Crystal & Space group & System & Method & Remark & Result \\
\hline
elementary step NH3* → NH2* + H* on C2H5-covered Ru(10-15) with 5.9 preadsorbed C2H5 per nm² & - & 1.35 nm² surface supercell & harmonic transition-state theory on RPBE//rev-vdW-DF2 & the layer has a lower arrangement that the search missed; the layer rearranges into a higher form than its reference, and a lower one may exist; the search may have missed a lower arrangement of the layer; the reactant is unbound in this method, so this means little & log10 of the forward rate constant in s⁻¹ (200 °C) 3.8; log10 of the forward rate constant in s⁻¹ (300 °C) 5.3; log10 of the forward rate constant in s⁻¹ (400 °C) 6.5 \\
clean NiAl(110) & - & surface Al atom (bonded to 6 Ni and 4 Al, and to B of the adsorbate; level with the adsorbate-free surface's top heavy atom; one of 2 alike) beside reacted B2H6 (split into B2H5 (on Al and Ni) and H (on Ni)), θ = 1.08 nm⁻² & RPBE ΔSCF on r²SCAN+rVV10 geometries & its lab check passed, but had no case like this; its calibration, in a metal, may not carry over; other products may be lower & core-level Al 2p3/2 binding energy (from the Fermi level, calibrated to one measured line) 72.73 eV \\
gaseous CaBr2 & - & - & PBE0-D3(BJ) & - & Ca-Br distance (centre to ligand) 2.600 Å; intrinsic atomic orbital charge on the central Ca 1.79 e; Bader charge on the central Ca 1.61 e \\
Si(111) covered by 1 ML H (one per top Si atom) & - & etch step (*Si)3SiH + H2(g) → (*Si)2SiH2 + *SiH (H2 breaking the Si-Si back bond), surface unit cell of 1.15 nm² & transition-state theory on r²SCAN+rVV10 & this method missed its lab check on barriers & log10 of the rate of crossing the barrier in s⁻¹ (from the gas at 1 Torr, per free site, 25 °C) -42.1; log10 of the rate of crossing the barrier in s⁻¹ (from the gas at 1 Torr, per free site, 250 °C) -22.2; log10 of the rate of crossing the barrier in s⁻¹ (from the gas at 1 Torr, per free site, 600 °C) -11.6 \\
TaSi2 (tantalum disilicide) & P6222 & vacancy-mediated Zn diffusion, substituting for Si, as a complex with a vacant Si site & r2SCAN meta-GGA & not checked against measurements; activation energies built on it missed their lab check & migration barrier (within the (001) plane) 0.81 eV; upper bound on the migration barrier (in all three dimensions) 0.91 eV; top of the highest hop in which the guest moves (above the lowest guest-vacancy pair) 0.81 eV \\
gas-phase dissociative ionization e⁻ + Ir(C5Me5)(C2H4)2 → Ir(C5Me5)(C2H4)⁺ + C2H4 + 2 e⁻ & - & - & B2GP-PLYP-D3(BJ)//ωB97X-D3(BJ) & not checked against measurements & thermochemical threshold energy at 0 K 8.30 eV \\
gaseous IrHCl & - & name: chlorohydridoiridium & binary-encounter-Bethe (BEB) theory on Hartree-Fock orbitals with an ωB97M-V threshold & not checked against measurements; Hartree-Fock's electronic state may differ from DFT's & peak total electron-impact ionization cross section 9.84 Å²; electron energy at the peak of the ionization cross section 71 eV \\
zinc-blende GaP & F-43m & Al on Ga's site, neutral & HSE06 (partly with r²SCAN force constants) + T-matrix and Boltzmann transport & the same calculation in r2SCAN missed its lab check & threshold defect concentration (lowering the lattice thermal conductivity at 300 K by 10%) 2.7e+19 cm⁻³; threshold defect concentration (lowering the lattice thermal conductivity at 300 K by 50%) 3.4e+20 cm⁻³ \\
TiB2 (titanium diboride) & P6/mmm & Cu substituting for Ti & r2SCAN meta-GGA & - & Bader charge of Cu 0.56 e; magnetic moment of Cu 0.0 μB; relaxation volume 0.3 Å³; shortest Cu-B distance 2.38 Å; shortest Cu-Ti distance 3.01 Å \\
oxygen vacancy (V_O) close to the interface between amorphous Al2O3 and amorphous SiO2 & - & 6.1 Å into the amorphous SiO2 from interface 1, total charge 0, reaction: among the atoms of Si-Si + H2, a step that breaks H-H and forms Si-H and Si-H & RPBE & one path at one site in one model; a more direct path may be much lower; may include a change elsewhere in the stack; not checked against measurements & energy of the transition state relative to the neutral site alone and H2 in the gas 1.36 eV \\
HexSH adsorbed on hydroxylated monoclinic ZrO2(-111), with 4.5 bridging OH per nm² & - & coverage 0.75 per nm², reacted: split into C6H13S (on Zr) and H (on O), 1 S-H bond opened & r²SCAN+rVV10 & not checked against measurements; other products may be lower & reactive adsorption energy from the gas (negative if exothermic) -1.31 eV \\
antipolar orthorhombic (Pbca) HfO2 with Nb on 12.5% of the cation sites and N on 6.25% of the anion sites & - & stress-free, one quasi-random Hf28Nb4O60N4 cell & HSE06 on r²SCAN+rVV10 geometries & not checked against measurements & highest filled level relative to the polar Pca21 phase's (aligned at the anions) 0.07 eV; lowest empty level relative to the polar Pca21 phase's (aligned at the anions) -0.11 eV \\
gas-phase dissociation Zn(OH)(dmap)⁻ → Zn(dmap) + OH⁻ & - & dmap: 1-dimethylamino-2-propoxo & ωB97M-V//ωB97X-D3(BJ) & not checked against measurements; the ion is at best metastable; a dipole-bound anion wouldn't show in this basis & dissociation energy at 0 K 2.45 eV \\
amorphous Si3N4 with surface densities of 4.3 NH2 and 4.3 NH per nm² & - & MoCl5 adsorbed on a full inhibitor layer of 1,2,4-triazole (bound by triazole + NH2* → C2H2N3* + NH3; 3.4 per nm²), less one molecule per cell,, 1.16 nm² surface unit cell & r²SCAN+rVV10 & one patch of a glass that a learned potential made; the slab has a lower form & shortest distance from the molecule's Mo to an inhibitor's N 2.23 Å; height of the precursor's Mo above the undisturbed layer's top heavy atom 1.2 Å; net Bader charge of the adsorbed molecule -0.15 e \\
the reaction H2O* → OH* + H* on Si-terminated Mo3Si(110) & - & - & r²SCAN+rVV10//rev-vdW-DF2 & the same calculation in rev-vdW-DF2 missed its lab check & activation barrier from the adsorbed reactant 1.02 eV; energy of the transition state relative to the gas-phase reactant 0.32 eV \\
N on O's site in a stack of amorphous ZrO2 between TiN(001) electrodes with 5.2 more O per nm² & - & 9.7 Å from the electrode's outer plane at interface 2, in the amorphous ZrO2, at a site bonded to 4 Zr, 8.6×10¹³ per cm² & HSE06 hybrid DFT & one site in one model; the defect moves or rebonds away from this site & charge state at the electrode's Fermi level -1 e; number of Bader electrons that the electrode gains from the defect -0.33; length of the N atom's shortest bond, to Zr 2.08 Å; Bader charge of the N atom -1.73 e \\
β′-MoO3 & P21/c & - & rev-vdW-DF2 & - & energy of a Pnma structure above this one 0.025 eV/atom; energy of a Cmcm structure above this one 0.009 eV/atom; energy of a P212121 structure above this one 0.003 eV/atom \\
gaseous [V(NEtMe)4]2 & - & - & r²SCAN-D4//PBE0-D3(BJ) & a ground state's spin is unsure & energy of the triplet relative to the singlet 0.3 kJ/mol \\
HF* + O* → OH* + F* on Mo(321) & - & - & rev-vdW-DF2 & - & F-H distance in the transition state (breaking bond) 1.10 Å; H-O distance in the transition state (forming bond) 1.30 Å; magnitude of the transition state's imaginary frequency (rigid slab) 184 cm-1; net Bader charge on the adsorbate in the transition state -1.26 e; zero-point correction to the forward barrier -0.02 eV \\
a-In-Ga-O (cation ratio In:Ga = 1:1) & - & Ga atom (bonded to 5 O at 1.83 to 2.22 Å), defect-free, melt-quenched sample 2 & HSE06 on r²SCAN geometries & such values missed their lab check; a learned potential made the glass & quadrupole coupling C_Q of ⁷¹Ga 15.5 MHz \\
amorphous In-Ga-Zn oxide (In:Ga:Zn = 1:3:2) & - & O atom (neighbours Ga at 1.84 Å (which has 4 O), In at 2.12 Å (5 O), In at 2.30 Å (5 O); 2.86 Å from the defect) at an O vacancy (charge +1; the missing O was bonded to 2 In, 1 Ga and 1 Zn; nearest metals In at 1.7 Å, Ga at 1.8 Å, Zn at 2.6 Å, In at 2.6 Å and Ga at 3.7 Å) & HSE06 on r²SCAN geometries & a learned potential made the glass; this form is never the stable one in HSE06 & net s spin on the atom (in its PAW sphere) 0.004 electrons; net p spin on the atom (in its PAW sphere) 0.054 electrons \\
Zr_Ga at the 180° (10-10) domain wall in wurtzite GaN & - & IDB* zigzag wall, q = +1, 99 Å² of wall per defect, wall kept planar as it moves & r²SCAN+rVV10 & not checked against measurements; uncorrected for its images' field, which can attract the wall & barrier for the wall to step through the defect (easier direction) 2.997 eV; barrier for the wall to step through the defect (harder direction) 3.003 eV; highest overall climb for the wall to pass the defect (easier direction) 3.516 eV; highest overall climb for the wall to pass the defect (harder direction) 3.560 eV \\
amorphous phase of Nb2O5 & - & one H2 molecule, lowest-energy interstitial site of one cell, centre 2.62 Å from the nearest pristine host atom, shortest contact with the host H···O 2.45 Å, static configuration & r²SCAN+rVV10 & a learned potential made the glass & harmonic wavenumber of the guest with the glass held still (highest mode) 4230 cm-1; harmonic wavenumber of the guest with the glass held still (2nd highest mode) 680 cm-1; harmonic wavenumber of the guest with the glass held still (3rd highest mode) 360 cm-1; harmonic wavenumber of the guest with the glass held still (4th highest mode) 280 cm-1; harmonic wavenumber of the guest with the glass held still (5th highest mode) 230 cm-1; harmonic wavenumber of the guest with the glass held still (6th highest mode) 170 cm-1 \\
gas-phase reaction Al(MeCp)(CH3)2 → AlH(CH3)2 + cyclo[C(CH2)CHCHCHCH] & - & - & RPBE//PBE0-D3(BJ) & the same calculation in ωB97M-V missed its lab check & reaction enthalpy at 298 K 140.8 kJ/mol \\
clean TiN(100) & - & As atom (bonded to 3 H, and to Ti of the surface) of intact adsorbed AsH3, θ = 0.86 nm⁻² & r²SCAN on r²SCAN+rVV10 geometries & - & Bader charge of As (ground state) 0.68 e; Bader charge of As (with the core hole, counting its charge) 0.34 e; adsorbate's gain of Bader electrons with the core hole (which overstates the charge transfer) 0.83 \\
NH2/NH-terminated a-Si3N4 (4.3 and 4.3 nm⁻², respectively) versus OH-terminated a-SiO2 (4.1 nm⁻²) & - & initial uptake of dimethylbis(methylcyclopentadienyl)hafnium with no inhibitor, gas-phase precursor at a pressure of 10 Pa & transition-state theory on ωB97M-V//r²SCAN+rVV10 (no better than guessing on published processes) & r2SCAN+rVV10 missed its lab check on sticking probabilities; first steps on ideal surfaces, not a film's selectivity; one patch of a glass that a learned potential made; the slab has a lower form; this approach missed its lab check on selectivity & log10 of the uptake rate on Si3N4 over that on SiO2 (150 °C) -8.8; log10 of the uptake rate on Si3N4 over that on SiO2 (250 °C) -7.3; log10 of the uptake rate on Si3N4 over that on SiO2 (350 °C) -6.3 \\
low-density amorphous InGaZnO4 (5.24 g/cm³) & - & O atom (bonded to 2 In and 1 Zn; to 2 In, 1 Ga and 1 Zn without the defect; 3.53 Å from the defect) at an O vacancy holding two H (charge +2; as one H on metal and a hydroxyl; the missing O was bonded to 2 In and 2 Zn; nearest metals Zn at 1.9 Å, Zn at 2.0 Å, In at 2.3 Å, In at 2.7 Å and Ga at 3.5 Å) & r2SCAN meta-GGA & such values missed their lab check; a learned potential made the glass & quadrupole coupling C_Q of ¹⁷O 4.72 MHz; field-gradient asymmetry η 0.35 \\
SiF2 adsorbed on Co/Si-terminated CoSi2(110) & - & - & r²SCAN+rVV10//rev-vdW-DF2 & the same calculation in rev-vdW-DF2 missed its lab check & adsorption energy (negative if bound) -2.45 eV; formation energy (against HF(g), SiH4(g) and H2(g)) -3.30 eV \\
isolated neutral Pd–In diatomic system & - & lowest potential curve found, separated-atom asymptote set to zero & scalar-relativistic r²SCAN & not checked against measurements & interaction energy (0.35 Å apart) 8712.5 eV; interaction energy (0.4 Å apart) 5996.3 eV; interaction energy (0.45 Å apart) 4322.0 eV; interaction energy (0.5 Å apart) 3211.7 eV; interaction energy (0.6 Å apart) 1833.2 eV; interaction energy (0.7 Å apart) 1046.7 eV \\
isolated neutral B–Au diatomic system & - & lowest-energy state found, zero impact parameter, as a function of c.m. collision energy & scalar-relativistic CCSD(T) & not checked against measurements & distance of closest approach (at 1 eV) 1.432 Å; distance of closest approach (at 3 eV) 1.372 Å; distance of closest approach (at 10 eV) 1.241 Å; distance of closest approach (at 30 eV) 1.062 Å; distance of closest approach (at 100 eV) 0.839 Å; distance of closest approach (at 300 eV) 0.635 Å \\
P42/mnm SnO2 containing 8.6×10²⁰ F atoms/cm³ in place of 1.56% of the O atoms & - & periodic dopants in the neutral charge state, lattice vectors of the r2SCAN-relaxed undoped host, spin-orbit effects omitted & TASK on r²SCAN geometries & not checked against measurements & Fermi level above the conduction band edge (undoped host with as many electrons in jellium) 1.040 eV \\
gaseous CoCp(CO)(SMe2) & - & - & PBE0-D3(BJ) & a ground state's spin is unsure & energy of the triplet relative to the singlet 14.4 kJ/mol \\